rock salt ZrN [Fm-3m] / DFT-PBEsol / density of states within about 0.2 eV of the Fermi energy 0.324 states/eV per atom / mean Fermi velocity ⟨vF⟩ 10.42 10⁵ m/s / arithmetic mean of the Voigt and Reuss shear moduli 157.9 GPa / Young's modulus (Voigt–Reuss–Hill average) 396.5 GPa / elastic stiffness coefficient c11 583.4 GPa / elastic stiffness coefficient c12 113.5 GPa; vs measured: shear modulus = 153 GPa (rock salt, average shear modulus), Young's modulus = 495 GPa (fcc), C11 = 471 GPa (rock salt), C12 = 88 GPa (rock salt)